Simulation summary

Cu2CdGeTe3S (space group Cm) | r²SCANh | E$_{f}$ -0.32 eV per atom
K$_{2}$PdAs$_{2}$ (space group #63) | hybrid DFT (HSE06) | E$_{f}$ -0.61 eV per atom